Calculations on an O atom (bonded to 3 Ga; 3.33 Å from the defect) at interstitial H (charge -1; as a hydroxyl; nearest metals Ga at 2.5 Å, Ga at 2.6 Å, Ga at 2.9 Å, Ga at 3.2 Å and Ga at 3.2 Å) in amorphous Ga2O3 with r2SCAN (remark: not checked against measurements; a learned potential made the glass; it may ionize in a larger cell; metals trap two of the electrons; without the cell's charged background, about 0.2 eV higher per unit of positive charge; with the core hole its sign may differ) yield an O 1s binding energy shift without final-state effects, relative to the O average in the defect-free film of -0.60 eV and an O 1s binding energy shift in the initial-state approximation, relative to the same atom without the defect of -0.15 eV.
With r2SCAN, we obtain for an O atom (neighbours Zn at 1.86 Å (which has 4 O), Ga at 1.88 Å (4 O), Ga at 2.00 Å (5 O); 3.58 Å from the defect) at an O vacancy with one H 2.3 Å away (charge -1; as H on metal; the missing O was bonded to 2 In and 1 Ga; the metals nearest to the vacant site are Ga at 1.4 Å, In at 1.8 Å, In at 2.2 Å, Ga at 3.3 Å and Zn at 3.5 Å) in a-InGaZnO4 cooled at a rate of 3 × 10¹² K/s (remark: not checked against measurements; a learned potential made the glass; metals trap two of the electrons, and in HSE06 such forms are almost never as stable as charge +1; without the cell's charged background, about 0.2 eV higher per unit of positive charge; with the core hole its sign may differ) an O 1s binding energy shift without final-state effects, relative to the O average in the defect-free film of -0.53 eV and an O 1s binding energy shift in the initial-state approximation, relative to the same atom without the defect of -1.09 eV.
Calculations on an O atom (bonded to 2 In and 2 Ga; 2.32 Å from the defect) at an O vacancy (charge +2; the missing O was bonded to 2 In and 2 Ga; nearest metals In at 1.8 Å, Ga at 2.1 Å, In at 2.2 Å, Ga at 2.6 Å and Ga at 3.4 Å) in a-InGaO (In:Ga = 2:1) with r2SCAN (remark: not checked against measurements; a learned potential made the glass; includes a lasting rearrangement of the glass; without the cell's charged background, about 0.2 eV higher per unit of positive charge; with the core hole its sign may differ) yield an O 1s binding energy shift without final-state effects, relative to the O average in the defect-free film of 0.30 eV and an O 1s binding energy shift in the initial-state approximation, relative to the same atom without the defect of -0.10 eV.
With r2SCAN, we obtain for an O atom (bonded to 3 Ga; 3.52 Å from the defect) at interstitial H (charge +1; as a hydroxyl; nearest metals Ga at 2.3 Å, Ga at 2.4 Å, Ga at 2.7 Å, Ga at 2.9 Å and Ga at 3.0 Å) in a-GaZnO (Ga:Zn = 5:1) (remark: not checked against measurements; a learned potential made the glass; without the cell's charged background, about 0.2 eV higher per unit of positive charge; with the core hole its sign may differ) an O 1s binding energy shift without final-state effects, relative to the O average in the defect-free film of -0.35 eV and an O 1s binding energy shift in the initial-state approximation, relative to the same atom without the defect of -0.33 eV.
Calculations on an O atom (bonded to 2 In and 2 Zn; 3.62 Å from the defect) at interstitial H (charge +1; as a hydroxyl; nearest metals Zn at 2.5 Å, Zn at 2.5 Å, Zn at 2.5 Å, Zn at 2.6 Å and Zn at 2.8 Å) in amorphous multicomponent oxide with In, Ga and Zn cations in a mole ratio of 5:1:6 with r2SCAN (remark: not checked against measurements; a learned potential made the glass; includes a lasting rearrangement of the glass; without the cell's charged background, about 0.2 eV higher per unit of positive charge; with the core hole its sign may differ) yield an O 1s binding energy shift without final-state effects, relative to the O average in the defect-free film of -0.05 eV and an O 1s binding energy shift in the initial-state approximation, relative to the same atom without the defect of 0.12 eV.
Calculations on an O atom (bonded to 3 Ga; 2.39 Å from the defect) at interstitial H (charge +1; as a hydroxyl; nearest metals Ga at 2.4 Å, Ga at 2.5 Å, Ga at 2.6 Å, Ga at 2.8 Å and Ga at 3.1 Å) in amorphous In-Ga oxide (In:Ga = 1:5) with r2SCAN (remark: not checked against measurements; a learned potential made the glass; includes a lasting rearrangement of the glass; without the cell's charged background, about 0.2 eV higher per unit of positive charge; with the core hole its sign may differ) yield an O 1s binding energy shift without final-state effects, relative to the O average in the defect-free film of 0.12 eV and an O 1s binding energy shift in the initial-state approximation, relative to the same atom without the defect of -0.03 eV.
Calculations on an O atom (bonded to 1 In and 4 Zn; to 1 In and 3 Zn without the defect; 3.33 Å from the defect) at interstitial H (charge -1; as a hydroxyl; nearest metals In at 2.3 Å, In at 2.5 Å, Zn at 2.5 Å, Zn at 2.6 Å and Zn at 2.7 Å) in amorphous multicomponent oxide with In, Ga and Zn cations in a mole ratio of 2:1:3 with r2SCAN (remark: not checked against measurements; a learned potential made the glass; metals trap two of the electrons, and in HSE06 such forms are almost never as stable as charge +1; without the cell's charged background, about 0.2 eV higher per unit of positive charge; with the core hole its sign may differ) yield an O 1s binding energy shift without final-state effects, relative to the O average in the defect-free film of -1.15 eV and an O 1s binding energy shift in the initial-state approximation, relative to the same atom without the defect of -1.69 eV.
With r2SCAN, we obtain for an O atom (neighbours Zn at 1.82 Å (which has 4 O), Zn at 1.88 Å (4 O), Zn at 1.92 Å (4 O); 3.14 Å from the defect) at an O vacancy holding one H (charge +1; as H on metal; the missing O was bonded to 4 Zn; nearest metals Zn at 1.8 Å, Zn at 1.9 Å, Zn at 2.6 Å, Zn at 2.7 Å and Zn at 3.1 Å) in a-GaZnO (Ga:Zn = 1:5) (remark: not checked against measurements; a learned potential made the glass; without the cell's charged background, about 0.2 eV higher per unit of positive charge; with the core hole its sign may differ) an O 1s binding energy shift without final-state effects, relative to the O average in the defect-free film of -0.63 eV and an O 1s binding energy shift in the initial-state approximation, relative to the same atom without the defect of -0.53 eV.
Calculations on an O atom (bonded to 2 Ga and 2 Zn; 3.75 Å from the defect) at an O vacancy (charge +2; the missing O was bonded to 4 Zn; nearest metals Zn at 2.4 Å, Zn at 2.5 Å, Zn at 2.7 Å, Zn at 2.8 Å and Zn at 3.2 Å) in a-GaZnO (Ga:Zn = 1:2) with r2SCAN (remark: not checked against measurements; a learned potential made the glass; without the cell's charged background, about 0.2 eV higher per unit of positive charge; with the core hole its sign may differ) yield an O 1s binding energy shift without final-state effects, relative to the O average in the defect-free film of 0.17 eV and an O 1s binding energy shift in the initial-state approximation, relative to the same atom without the defect of 0.08 eV.
Calculations on an O atom (bonded to 1 Ga and 3 Zn; 3.20 Å from the defect) at an O vacancy holding one H (charge -1; as H on metal; the missing O was bonded to 2 Ga and 1 Zn; nearest metals Ga at 1.9 Å, Zn at 2.1 Å, Ga at 2.6 Å, Zn at 3.0 Å and Zn at 3.1 Å) in a-GaZnO (Ga:Zn = 1:1) with r2SCAN (remark: not checked against measurements; a learned potential made the glass; metals trap two of the electrons; without the cell's charged background, about 0.2 eV higher per unit of positive charge; with the core hole its sign may differ) yield an O 1s binding energy shift without final-state effects, relative to the O average in the defect-free film of 0.01 eV and an O 1s binding energy shift in the initial-state approximation, relative to the same atom without the defect of 0.30 eV.
Calculations on an O atom (bonded to 4 Ga; 2.53 Å from the defect) at an O vacancy holding one H (charge -1; as H on metal; the missing O was bonded to 1 In, 2 Ga and 1 Zn; nearest metals In at 1.6 Å, Ga at 2.0 Å, Ga at 2.1 Å, Zn at 2.7 Å and Ga at 3.5 Å) in amorphous multicomponent oxide with In, Ga and Zn cations in a mole ratio of 2:3:1 with r2SCAN (remark: not checked against measurements; a learned potential made the glass; it may ionize in a larger cell; metals trap two of the electrons, and in HSE06 such forms are almost never as stable as charge +1; without the cell's charged background, about 0.2 eV higher per unit of positive charge; with the core hole its sign may differ) yield an O 1s binding energy shift without final-state effects, relative to the O average in the defect-free film of -0.06 eV and an O 1s binding energy shift in the initial-state approximation, relative to the same atom without the defect of -0.21 eV.
With r2SCAN, we obtain for an O atom (bonded to 5 Zn; to 4 Zn without the defect; 3.09 Å from the defect) at an O vacancy with one H 2.5 Å away (charge -1; as H on metal; the missing O was bonded to 1 Ga and 2 Zn; the metals nearest to the vacant site are Zn at 1.3 Å, Ga at 1.7 Å, Ga at 2.8 Å, Zn at 2.9 Å and Zn at 3.4 Å) in amorphous multicomponent oxide with In, Ga and Zn cations in a mole ratio of 1:3:6 (remark: not checked against measurements; a learned potential made the glass; metals trap two of the electrons, and in HSE06 such forms are almost never as stable as charge +1; without the cell's charged background, about 0.2 eV higher per unit of positive charge; with the core hole its sign may differ) an O 1s binding energy shift without final-state effects, relative to the O average in the defect-free film of -0.20 eV and an O 1s binding energy shift in the initial-state approximation, relative to the same atom without the defect of -0.11 eV.
Calculations on an O atom (bonded to 2 In and 2 Zn; 3.20 Å from the defect) at interstitial H (charge +1; as a hydroxyl; nearest metals Zn at 2.3 Å, Zn at 2.4 Å, In at 2.5 Å, Zn at 2.5 Å and Zn at 2.6 Å) in amorphous In-Zn oxide (In:Zn = 1:2) with r2SCAN (remark: not checked against measurements; a learned potential made the glass; without the cell's charged background, about 0.2 eV higher per unit of positive charge; with the core hole its sign may differ) yield an O 1s binding energy shift without final-state effects, relative to the O average in the defect-free film of 0.33 eV and an O 1s binding energy shift in the initial-state approximation, relative to the same atom without the defect of 0.37 eV.
With r2SCAN, we obtain for an O atom (bonded to 1 Ga and 2 Zn; 3.07 Å from the defect) at an O vacancy with one H 2.8 Å away (charge -1; as H on metal; the missing O was bonded to 4 In; the metals nearest to the vacant site are In at 1.7 Å, In at 2.0 Å, In at 2.2 Å, In at 2.4 Å and Ga at 3.4 Å) in amorphous multicomponent oxide with In, Ga and Zn cations in a mole ratio of 3:2:1 (remark: not checked against measurements; a learned potential made the glass; it may ionize in a larger cell; metals trap two of the electrons, and in HSE06 such forms are almost never as stable as charge +1; without the cell's charged background, about 0.2 eV higher per unit of positive charge; with the core hole its sign may differ) an O 1s binding energy shift without final-state effects, relative to the O average in the defect-free film of -0.36 eV and an O 1s binding energy shift in the initial-state approximation, relative to the same atom without the defect of 0.10 eV.
Calculations on an O atom (bonded to 1 Ga and 2 Zn; to 2 Ga and 1 Zn without the defect; 2.74 Å from the defect) at an O vacancy holding one H (charge +1; as H on metal; the missing O was bonded to 1 Ga and 3 Zn; nearest metals Zn at 1.9 Å, Zn at 1.9 Å, Ga at 2.4 Å, Zn at 3.0 Å and Ga at 3.4 Å) in amorphous multicomponent oxide with In, Ga and Zn cations in a mole ratio of 1:3:2 with r2SCAN (remark: not checked against measurements; a learned potential made the glass; without the cell's charged background, about 0.2 eV higher per unit of positive charge; with the core hole its sign may differ) yield an O 1s binding energy shift without final-state effects, relative to the O average in the defect-free film of -0.72 eV and an O 1s binding energy shift in the initial-state approximation, relative to the same atom without the defect of -0.12 eV.
Calculations on an O atom (bonded to 2 Ga and 1 Zn; 2.76 Å from the defect) at an O vacancy (charge 0; the missing O was bonded to 3 Ga; nearest metals Ga at 1.4 Å, Ga at 2.2 Å, Ga at 2.8 Å, Zn at 3.3 Å and Ga at 3.3 Å) in a-GaZnO (Ga:Zn = 2:1) with r2SCAN (remark: not checked against measurements; a learned potential made the glass; with the core hole its sign may differ) yield an O 1s binding energy shift without final-state effects, relative to the O average in the defect-free film of 0.03 eV and an O 1s binding energy shift in the initial-state approximation, relative to the same atom without the defect of 0.30 eV.
Calculations on an O atom (bonded to 1 In and 2 Ga; 3.59 Å from the defect) at an O vacancy (charge +2; the missing O was bonded to 1 In, 1 Ga and 1 Zn; nearest metals Zn at 2.4 Å, Ga at 2.8 Å, In at 2.9 Å, Ga at 3.1 Å and Ga at 3.2 Å) in amorphous multicomponent oxide with In, Ga and Zn cations in a mole ratio of 1:2:1 with r2SCAN (remark: not checked against measurements; a learned potential made the glass; without the cell's charged background, about 0.2 eV higher per unit of positive charge; with the core hole its sign may differ) yield an O 1s binding energy shift without final-state effects, relative to the O average in the defect-free film of 0.30 eV and an O 1s binding energy shift in the initial-state approximation, relative to the same atom without the defect of 0.02 eV.
Calculations on an O atom (bonded to 2 In and 2 Zn; 2.85 Å from the defect) at an O vacancy (charge 0; the missing O was bonded to 4 Zn; nearest metals Zn at 1.6 Å, Zn at 1.7 Å, Zn at 1.8 Å, Zn at 2.5 Å and In at 3.0 Å) in a-InZnO (In:Zn = 1:5) with r2SCAN (remark: not checked against measurements; a learned potential made the glass; it may ionize in a larger cell; with the core hole its sign may differ) yield an O 1s binding energy shift without final-state effects, relative to the O average in the defect-free film of 0.05 eV and an O 1s binding energy shift in the initial-state approximation, relative to the same atom without the defect of 0.10 eV.
With r2SCAN, we obtain for an O atom (bonded to 1 In, 1 Ga and 1 Zn; 3.23 Å from the defect) at interstitial H (charge -1; as H on metal; nearest metals In at 1.8 Å, Ga at 2.2 Å, Ga at 2.5 Å, Ga at 2.7 Å and In at 2.8 Å) in amorphous multicomponent oxide with In, Ga and Zn cations in a mole ratio of 1:4:1 (remark: not checked against measurements; a learned potential made the glass; usually not the lowest form at this charge; includes a lasting rearrangement of the glass; without the cell's charged background, about 0.2 eV higher per unit of positive charge; with the core hole its sign may differ) an O 1s binding energy shift without final-state effects, relative to the O average in the defect-free film of -0.75 eV and an O 1s binding energy shift in the initial-state approximation, relative to the same atom without the defect of 0.06 eV.
With r2SCAN, we obtain for an O atom (bonded to 3 In; to 3 In and 1 Zn without the defect; 3.95 Å from the defect) at interstitial H (charge -1; as a hydroxyl; nearest metals Zn at 2.3 Å, Zn at 2.4 Å, Zn at 2.4 Å, In at 2.7 Å and Zn at 2.8 Å) in a-InZnO (In:Zn = 1:3) (remark: not checked against measurements; a learned potential made the glass; it may ionize in a larger cell; metals trap two of the electrons, and in HSE06 such forms are almost never as stable as charge +1; includes a lasting rearrangement of the glass; without the cell's charged background, about 0.2 eV higher per unit of positive charge; with the core hole its sign may differ) an O 1s binding energy shift without final-state effects, relative to the O average in the defect-free film of -0.75 eV and an O 1s binding energy shift in the initial-state approximation, relative to the same atom without the defect of -0.87 eV.
With r2SCAN, we obtain for an O vacancy (charge +2) in amorphous multicomponent oxide with In, Ga and Zn cations in a mole ratio of 3:1:2 (remark: not checked against measurements; a learned potential made the glass; without the cell's charged background, about 0.2 eV higher per unit of positive charge; with the core hole its sign may differ; some sites aren't minima in HSE06; some sites include a lasting rearrangement of the glass) an initial-state O 1s BE shift (avg. over O within 4 Å of the defect vs. same atoms without it, avg. of 29 sites) of 0.18 eV, an O 1s core-level shift ΔEB in the initial-state approximation, averaged over all O within 4 Å of the defect and referenced to those atoms without the defect (lowest value among 29 sites) of -0.06 eV and a defect-induced change in the average initial-state 1s binding energy of the same oxygen atoms within 4 Å of the defect (maximum across 29 sites) of 0.39 eV.
Calculations on an O atom (bonded to 3 In and 1 Ga; 3.93 Å from the defect) at interstitial H (charge +1; as a hydroxyl; nearest metals Ga at 2.5 Å, In at 2.5 Å, In at 2.6 Å, In at 2.6 Å and In at 3.1 Å) in a-InGaO (In:Ga = 3:1) with r2SCAN (remark: not checked against measurements; a learned potential made the glass; without the cell's charged background, about 0.2 eV higher per unit of positive charge; with the core hole its sign may differ) yield an O 1s binding energy shift without final-state effects, relative to the O average in the defect-free film of 0.13 eV and an O 1s binding energy shift in the initial-state approximation, relative to the same atom without the defect of 0.05 eV.
Calculations on an O atom (bonded to 2 In and 2 Ga; 2.79 Å from the defect) at an O vacancy with one H 3.2 Å away (charge -1; as H on metal; the missing O was bonded to 1 In and 2 Ga; the metals nearest to the vacant site are In at 1.7 Å, Ga at 1.7 Å, Ga at 2.2 Å, Ga at 2.6 Å and Ga at 3.5 Å) in a-InGaO (In:Ga = 1:1) with r2SCAN (remark: not checked against measurements; a learned potential made the glass; metals trap two of the electrons, and in HSE06 such forms are almost never as stable as charge +1; includes a lasting rearrangement of the glass; without the cell's charged background, about 0.2 eV higher per unit of positive charge; with the core hole its sign may differ) yield an O 1s binding energy shift without final-state effects, relative to the O average in the defect-free film of -0.04 eV and an O 1s binding energy shift in the initial-state approximation, relative to the same atom without the defect of 0.12 eV.
With r2SCAN, we obtain for an O atom (bonded to 3 In and 1 Zn; 3.68 Å from the defect) at an O vacancy holding one H (charge -1; as H on metal; the missing O was bonded to 3 In and 1 Zn; nearest metals In at 2.0 Å, In at 2.0 Å, Zn at 2.3 Å, In at 2.5 Å and In at 3.7 Å) in amorphous multicomponent oxide with In, Ga and Zn cations in a mole ratio of 5:1:3 (remark: not checked against measurements; a learned potential made the glass; it may ionize in a larger cell; metals trap two of the electrons, and in HSE06 such forms are almost never as stable as charge +1; without the cell's charged background, about 0.2 eV higher per unit of positive charge; with the core hole its sign may differ) an O 1s binding energy shift without final-state effects, relative to the O average in the defect-free film of -0.04 eV and an O 1s binding energy shift in the initial-state approximation, relative to the same atom without the defect of -0.23 eV.
Calculations on an O atom (bonded to 4 In; 2.62 Å from the defect) at interstitial H (charge +1; as a hydroxyl; nearest metals In at 2.6 Å, Ga at 2.7 Å, In at 2.7 Å, In at 2.9 Å and In at 3.0 Å) in amorphous multicomponent oxide with In, Ga and Zn cations in a mole ratio of 3:1:1 with r2SCAN (remark: not checked against measurements; a learned potential made the glass; without the cell's charged background, about 0.2 eV higher per unit of positive charge; with the core hole its sign may differ) yield an O 1s binding energy shift without final-state effects, relative to the O average in the defect-free film of -0.05 eV and an O 1s binding energy shift in the initial-state approximation, relative to the same atom without the defect of 0.06 eV.
Calculations on an O atom (bonded to 2 In, 1 Ga and 1 Zn; 2.99 Å from the defect) at an O vacancy holding one H (charge -1; as H on metal; the missing O was bonded to 1 In, 1 Ga and 2 Zn; nearest metals In at 2.0 Å, Zn at 2.0 Å, Zn at 2.1 Å, Ga at 2.2 Å and Zn at 3.4 Å) in amorphous multicomponent oxide with In, Ga and Zn cations in a mole ratio of 1:1:2 with r2SCAN (remark: not checked against measurements; a learned potential made the glass; metals trap two of the electrons, and in HSE06 such forms are almost never as stable as charge +1; without the cell's charged background, about 0.2 eV higher per unit of positive charge; with the core hole its sign may differ) yield an O 1s binding energy shift without final-state effects, relative to the O average in the defect-free film of 0.02 eV and an O 1s binding energy shift in the initial-state approximation, relative to the same atom without the defect of -0.42 eV.
Calculations on an O atom (bonded to 2 In and 1 Zn; 3.06 Å from the defect) at interstitial H (charge -1; as H on metal; nearest metals Zn at 1.8 Å, In at 1.9 Å, In at 2.9 Å, In at 3.3 Å and In at 3.4 Å) in amorphous multicomponent oxide with In, Ga and Zn cations in a mole ratio of 10:1:1 with r2SCAN (remark: not checked against measurements; a learned potential made the glass; the structure isn't a minimum in HSE06; usually not the lowest form at this charge; without the cell's charged background, about 0.2 eV higher per unit of positive charge; with the core hole its sign may differ) yield an O 1s binding energy shift without final-state effects, relative to the O average in the defect-free film of -0.08 eV and an O 1s binding energy shift in the initial-state approximation, relative to the same atom without the defect of -0.10 eV.
Calculations on an O atom (neighbours Zn at 2.02 Å (which has 4 O), In at 2.15 Å (6 O), Zn at 2.16 Å (4 O), In at 2.26 Å (6 O); 3.03 Å from the defect) at interstitial H (charge -1; as H on metal; nearest metals Zn at 1.6 Å, Zn at 2.2 Å, Zn at 2.7 Å, In at 2.8 Å and Zn at 3.0 Å) in a-InZnO (In:Zn = 2:1) with r2SCAN (remark: not checked against measurements; a learned potential made the glass; usually not the lowest form at this charge; includes a lasting rearrangement of the glass; without the cell's charged background, about 0.2 eV higher per unit of positive charge; with the core hole its sign may differ) yield an O 1s binding energy shift without final-state effects, relative to the O average in the defect-free film of -0.10 eV and an O 1s binding energy shift in the initial-state approximation, relative to the same atom without the defect of -0.27 eV.
With r2SCAN, we obtain for an O atom (bonded to 3 In; 3.03 Å from the defect) at interstitial H (charge -1; as H on metal; nearest metals In at 1.9 Å, In at 2.0 Å, In at 2.8 Å, In at 3.0 Å and In at 3.3 Å) in In2O3 (amorphous) (remark: not checked against measurements; a learned potential made the glass; usually not the lowest form at this charge; without the cell's charged background, about 0.2 eV higher per unit of positive charge; with the core hole its sign may differ) an O 1s binding energy shift without final-state effects, relative to the O average in the defect-free film of -0.37 eV and an O 1s binding energy shift in the initial-state approximation, relative to the same atom without the defect of -0.06 eV.
With r2SCAN, we obtain for an O atom (bonded to 2 In, 1 Ga and 1 Zn; 2.76 Å from the defect) at an O vacancy (charge 0; the missing O was bonded to 1 In and 2 Ga; nearest metals Ga at 1.1 Å, Ga at 1.7 Å, In at 2.6 Å, In at 3.0 Å and Zn at 3.3 Å) in amorphous multicomponent oxide with In, Ga and Zn cations in a mole ratio of 2:1:1 (remark: not checked against measurements; a learned potential made the glass; with the core hole its sign may differ) an O 1s binding energy shift without final-state effects, relative to the O average in the defect-free film of -0.15 eV and an O 1s binding energy shift in the initial-state approximation, relative to the same atom without the defect of 0.03 eV.
Calculations on an O atom (bonded to 2 In and 2 Ga; to 1 In and 2 Ga without the defect; 3.28 Å from the defect) at an O vacancy holding one H (charge -1; as H on metal; the missing O was bonded to 2 In and 1 Ga; nearest metals In at 1.9 Å, In at 1.9 Å, Ga at 1.9 Å, In at 3.3 Å and Ga at 3.5 Å) in a-InGaO (In:Ga = 1:2) with r2SCAN (remark: not checked against measurements; a learned potential made the glass; metals trap two of the electrons, and in HSE06 such forms are almost never as stable as charge +1; without the cell's charged background, about 0.2 eV higher per unit of positive charge; with the core hole its sign may differ) yield an O 1s binding energy shift without final-state effects, relative to the O average in the defect-free film of 0.33 eV and an O 1s binding energy shift in the initial-state approximation, relative to the same atom without the defect of -0.11 eV.